Calculated properties

Formula & Space group & Case & Functional & Remark & Result \\
\hline
non-crystalline In–Ga–Zn oxide with [In]:[Ga]:[Zn] = 1:3:6 & - & O atom (bonded to 2 Ga and 2 Zn; 3.35 Å from the defect) at interstitial H (charge +1; as a hydroxyl; nearest metals Zn at 2.4 Å, Zn at 2.4 Å, Zn at 2.6 Å, Ga at 2.8 Å and Zn at 2.8 Å) & LAK on r2SCAN geometries & such values missed their lab check; a learned potential made the glass; includes a lasting rearrangement of the glass & quadrupole coupling C_Q of ¹⁷O 2.58 MHz \\
an extra Ni atom in densified amorphous SiO2 & - & mean over cells' lowest sites & HSE06 on r2SCAN geometries & not checked against measurements; the glass is a bond-switching model & transition level above valence band (+2/+1) 2.77 eV; transition level above valence band (+1/0) 4.86 eV; transition level above valence band (0/-1) 5.59 eV \\
amorphous HfO2 with 6.7 OH per nm² & - & band of the bend of OH bonded to Hf and Mo (mixed with the bend of OH bonded to two Hf; one mode per cell) at the reacting site after the step O-H* + MoO2Cl2 → O-MoO2Cl* + HCl, 1.2 nm² cell & rev-vdW-DF2 & not checked against measurements; one small patch, and a learned potential made the glass; the product may have lower forms & infrared intensity (per cell, field normal to the surface) 20 km/mol \\
sphalerite (SZn) & - & rhodium-for-zinc substitution (RhZn), optimal growth conditions for doping, Rh at -0.25 eV and Zn at -1.07 eV on a chemical-potential scale where the pure elements are 0 & r2SCAN with HSE06 band edges & not checked against measurements & formation energy with Fermi level at valence band top (charge +2) 0.79 eV; formation energy with Fermi level at valence band top (charge +1) 1.00 eV; formation energy with Fermi level at valence band top (charge 0) 1.72 eV; formation energy with Fermi level at valence band top (charge -1) 4.12 eV; formation energy with Fermi level at valence band top (charge -2) 7.62 eV; formation energy with Fermi level at valence band top (charge -3) 11.34 eV \\
rutile O₂Sn & - & lithium interstitial defect (Liᵢ), direction-averaged, defect charge +1, carrier-phonon scattering not included & PBEsol (partly with r2SCAN force constants) + T-matrix and Boltzmann transport & the same calculation in r2SCAN missed its lab check on dopants that give free carriers; the defect's scattering is probably a little low & lattice thermal conductivity at 300 K (1e17 defects/cm³) 38.4 W/(m K); lattice thermal conductivity at 300 K (1e18 defects/cm³) 38.3 W/(m K); lattice thermal conductivity at 300 K (1e19 defects/cm³) 37.6 W/(m K); lattice thermal conductivity at 300 K (1e20 defects/cm³) 32.9 W/(m K); lattice thermal conductivity at 300 K (1e21 defects/cm³) 19.3 W/(m K) \\
clean (1̄11) face of ZrO₂ in the monoclinic phase & - & reacted Ta(NtBu)(NEt2)3 (split into C12H29N3Ta (on O and Zr) and C4H10N (on Zr)), at a coverage of 0.56/nm² & r2SCAN on r2SCAN+rVV10 geometries & other products may be lower & shift of the vacuum level by the adsorbate (relative to the adsorbate-free surface) -1.10 eV \\
aqueous-phase reaction of OH⁻ with Si(SiH₃)F₂-SiH₃ (Si cluster model) that breaks the Si-Si bond & - & with 2 extra explicit water molecules and 1 M etchant, via an associative route & LC-ωPBE-D3(BJ)/SMD//B3LYP-D4 & this method missed its lab check; the change with temperature is unreliable & log10 of the Eyring rate per bond in s⁻¹ (80 °C, 1 mol/L of etchant) 4.9 \\
AlN & - & lithium–oxygen defect pair (LiAl–ON), charge 0, spin 1/2, about Cs symmetry, nucleus: N with 4 Al at 1.88 to 1.89 Å, 2.9 Å from the atom with the most spin & HSE06 & - & principal ¹⁴N hyperfine value (smallest in size) 0.69 MHz; principal ¹⁴N hyperfine value (middle in size) 0.74 MHz; principal ¹⁴N hyperfine value (largest in size) 8.13 MHz; core-polarization part of the isotropic ¹⁴N hyperfine coupling -2.30 MHz \\
bixbyite In2O3 & Ia-3 & W on In's site next to interstitial O, charge +1, C1 symmetry, local vibrational mode: the 5th highest of 5, mostly of atoms other than the defect's O & r2SCAN & its lab check passed, but had no case like this; may lie within the host's longitudinal optical band & harmonic wavenumber 655 cm-1; harmonic wavenumber (¹⁸O in place of ¹⁶O at the defect's O) 651 cm-1 \\
clean In₀.₅Ga₀.₅As(110) surface & - & Cl atom (bonded to In of the surface) of reacted Cl2 (split into Cl (on In) and Cl (on As)), at a coverage of 0.69/nm² & HSE06 ΔSCF on r2SCAN+rVV10 geometries & its lab check passed, but had no case like this; the alloy is an ordered stand-in; other products may be lower & core-level Cl 2p3/2 binding energy (from the vacuum level of the adsorbate-free surface, calibrated to one measured line) 202.44 eV \\
non-crystalline In–Ga–Zn oxide with [In]:[Ga]:[Zn] = 2:2:1 & - & In atom (with a share of the trapped electrons; neighbours O at 2.07, 2.26, 2.37 and 2.56 Å; nearest metal In at 2.82 Å; 3.34 Å from the defect) at interstitial H (charge -1; as a hydroxyl; nearest metals In at 2.6 Å, Ga at 2.7 Å, In at 2.8 Å, Ga at 2.8 Å and In at 2.8 Å) & LAK ΔSCF on r2SCAN geometries & not checked against measurements; a learned potential made the glass; metals trap two of the electrons, and in HSE06 such forms are almost never as stable as charge +1; includes a lasting rearrangement of the glass; without the cell's charged background, about 0.2 eV higher per unit of positive charge & core-level In 3d binding-energy shift (relative to its element's mean in the defect-free film) -0.46 eV \\
CHOH adsorbed on Ir(211) precovered with 9.1 CO per nm² & - & 1.09 nm² cell & optB88-vdW//rev-vdW-DF2 & the same calculation in rev-vdW-DF2 missed its lab check on clean surfaces & formation energy (against CH4(g), H2O(g) and H2(g)) 1.32 eV; change in adsorption energy from the clean surface (positive if weaker) 0.85 eV \\
GaN & - & aluminum–zinc defect pair (AlGa–ZnGa), charge 0, spin 1/2, about C1 symmetry, nucleus: N with 3 Ga at 1.95 Å and 1 Zn at 2.24 Å, with the most spin & r2SCAN on HSE06 geometries & - & quadrupole coupling eQVzz/h of ¹⁴N 2.10 MHz; net spin on the atom (in its Voronoi cell) 0.389 electrons \\
gaseous Sn(MeCp)2⁻ & - & doublet, rearranged, anion of: bis(methylcyclopentadienyl)tin & ωB97X-D3(BJ) & - & zero-point energy 5.985 eV \\
the gas-phase dissociative ionization e⁻ + Mo(CO)(PMe3) → Mo(PMe3)⁺ + CO + 2 e⁻ & - & - & CCSD(T)//ωB97X-D3(BJ) & not checked against measurements; some of this molecule's thresholds have a large triples correction & thermochemical threshold energy at 0 K 6.59 eV \\
zinc-blende BN & - & nitrogen-on-boron antisite (NB), spin-polarized, total moment 0 μB at charge state 0 and 1 μB at charge state -1 & r2SCAN & a lower electronic state was found; such energies were too low in their lab check & vertical photoionization energy (electron release from charge -1) 2.77 eV; vertical emission energy if radiative (hole capture at charge -1) 2.22 eV \\
gaseous AlCl2(iPr-amd) & - & name: dichloro(N,N'-diisopropylacetamidinato)aluminium & ωB97M-V//ωB97X-D3(BJ) & not checked against measurements & vertical ionization energy 8.40 eV; adiabatic ionization energy 8.07 eV \\
Ge & - & vanadium substitutional, at the measured lattice, charge -1, spin 1, about Td symmetry, nucleus: Ge with 3 Ge at 2.44 Å and 1 V at 2.47 Å, 2.47 Å from the atom with the most spin, mean of 4 alike & r2SCAN on HSE06 geometries & - & net spin on the atom (in its Voronoi cell) -0.032 electrons \\
A-La₂O₃ & - & germanium–hydrogen defect pair (Ge_La–Hᵢ), charge +2, C1 symmetry, further mode above the host's phonon bands: the 2nd highest of 4, largest on an O with 1 Ge, 3 La and 7 O as neighbours & r2SCAN & - & harmonic wavenumber 698 cm-1 \\
gas-phase dissociative electron attachment e⁻ + Ru(acac)2(cod) → Ru(acac)2⁻ + cod & - & acac: acetylacetonato, cod: 1,5-cyclooctadiene & r2SCAN-D4//ωB97X-D3(BJ) & not checked against measurements & thermochemical threshold energy at 0 K 1.30 eV \\
4H-CSi & P6₃mc, hexagonal & beryllium-for-carbon substitution (BeC), 4H polytype, charge +3, spin 1/2, on the quasi-cubic site of C, about C1 symmetry, nucleus: Si with 3 C at 1.82 to 1.89 Å and 1 Be at 2.24 Å, 3.4 Å from the atom with the most spin & HSE06 & the isotropic part lacks core polarization & isotropic ²⁹Si hyperfine coupling a -105 MHz; axial ²⁹Si hyperfine coupling b (A∥ = a + 2b) -25.5 MHz \\
F-covered monoclinic HfO₂(1̄11), 18.3 F atoms/nm² & - & reaction Hf* + NMe3(g) → Hf(NMe3)* at a top Hf atom (originally bonded to 6 F; already out on the surface, 6.3 Å from its lattice site), for a reconstructed variant of the surface, lateral cell area 1.31 nm² & r2SCAN+rVV10 & not checked against measurements; the surface has many rebuilt forms, and lower ones may exist; the surface is metastable, as it has a lower form & reaction energy of the ligand's uptake -1.99 eV \\
one Se atom on free-standing monolayer h-BN with a 21.8° tilt boundary of pentagons and heptagons, with B-B bonds & - & the relaxed defect's two sides differ, and one is called the upper, at the transition state for passing through & r2SCAN+rVV10 & bonds of the sheet break open & height above the sheet's mid-plane 0.26 Å; Bader charge of Se -1.06 e; magnetic moment in the PAW sphere of Se 0.00 μB; shortest distance from the guest Se to the sheet's B 1.91 Å; largest displacement of an atom of the sheet 2.61 Å; deformation energy of the sheet 9.12 eV \\
a Si dangling bond (backed by three Si) near the interface of SiO2 on Si(001) (model 3) & - & 0.8 Å into the Si from interface 2, total charge 0, reaction: Si• + HF → Si-F + H & r2SCAN & one path at one site in one model; the released atom ends up bonded, not free; the products have a lower arrangement; only H's modes are counted; not checked against measurements & zero-point correction to the forward barrier (with hydrogen) -0.183 eV; zero-point correction to the forward barrier (with deuterium) -0.129 eV; zero-point correction to the reverse barrier (with hydrogen) -0.064 eV; zero-point correction to the reverse barrier (with deuterium) -0.045 eV; zero-point correction to the reaction energy (with hydrogen) -0.119 eV; zero-point correction to the reaction energy (with deuterium) -0.084 eV \\
product complex of the gas-phase protolysis Nb((CH3)3CN)(N(CH3)2)3 + N2H4 → Nb((CH3)3CN)(N(CH3)2)2(NH2NH) + HN(CH3)2 & - & singlet state & ωB97X-D3(BJ) & - & H-N distance (bond that the reaction forms) 1.01 Å; H-N Mayer bond order (bond that the reaction forms) 0.94 \\
Al(CH3)2 adsorbed on Al/Ni-terminated NiAl(110) precovered with 2.4 acac per nm² & - & 1.64 nm² cell, acac: acetylacetonate & RPBE//rev-vdW-DF2 & the same calculation in rev-vdW-DF2 missed its lab check on clean surfaces & formation energy (against Al(s), CH4(g) and H2(g)) 1.24 eV \\
pristine RuAl(110) & - & ordered monolayer of the sulfonic acid C6H6O3S (R-SO3H → RSO3* + ½ H2, R = phenyl), grafting density 3.99 molecules/nm², 2 per simulation cell & rev-vdW-DF2 & this kind of calculation missed its lab check; r2SCAN+rVV10's magnetism here may be an artefact; such changes were mostly too negative & change in work function on coating -2.46 eV \\
α-cristobalite SiO2(101) with 4.9 single silanols per nm² & - & intact adsorbed Zr(OEt)4, coverage 0.61 per nm² & r2SCAN on r2SCAN+rVV10 geometries & - & shift of the vacuum level by the adsorbate (relative to the adsorbate-free surface) -0.36 eV \\
dissociation of adsorbed SiHF₃ into adsorbed SiF₃ and H on Pt(111) & - & - & harmonic transition-state theory on rev-vdW-DF2 & this method missed its lab check on barriers; the path may rise further; it probably has a faster way to split; only an estimate, as no saddle converged & log10 of the forward rate constant in s⁻¹ (200 °C) 7.6; log10 of the forward rate constant in s⁻¹ (300 °C) 8.3; log10 of the forward rate constant in s⁻¹ (400 °C) 8.7; log10 of the backward rate constant in s⁻¹ (300 °C, per site at unit coverages) -4.2; log10 of the reaction probability per collision from the gas (300 °C) -5.2 \\
zircon (O₄SiZr) & - & aluminum–vacancy defect pair (AlSi–VO), charge 0, spin 1/2, about Cs symmetry, nucleus: O with 1 Al at 1.71 Å and 2 Zr at 2.12 to 2.14 Å, 1.71 Å from the atom with the most spin & HSE06 & - & principal ¹⁷O hyperfine value (smallest in size) -22.4 MHz; principal ¹⁷O hyperfine value (middle in size) -22.7 MHz; principal ¹⁷O hyperfine value (largest in size) -46.8 MHz; core-polarization part of the isotropic ¹⁷O hyperfine coupling 5.68 MHz \\
non-crystalline In–Ga–Zn oxide with [In]:[Ga]:[Zn] = 1:2:1 & - & O atom (neighbours Zn at 1.92 Å (which has 4 O), Ga at 1.99 Å (5 O), Ga at 2.09 Å (6 O), In at 2.18 Å (6 O)), pristine, quenched model 8 & r2SCAN & not checked against measurements; a learned potential made the glass & initial-state O 1s binding-energy shift (relative to its element's mean in the defect-free film) -0.20 eV \\
F_O in amorphous In-Ga-Zn-O (In:Ga:Zn = 5:1:3) & - & parent site O, CN = 4: Zn (2.06 Å), In (2.09, 2.12, 2.46 Å) & HSE06 (relaxed in HSE06) & a learned potential made the glass; not checked against measurements; one site in one model & Fermi level, counted upwards from the conduction band minimum, at which the ion takes two electrons and parts into a neutral O vacancy and a distant ion (charge +1) 0.94 eV \\